Simulation summary

At the r2SCAN meta-GGA level, LaSnHfAs3 in P21/m (remark: doubtful: this method may have relaxed the cell to another structure than the given one) shows a volume of 25 Å³ per atom. According to MACE-MPA-0 (machine-learned potential), Al₄InP₂Sb₃ in Imm2 (-0.75% uniaxial strain parallel to [001]) has a volume of 27 Å³ per atom.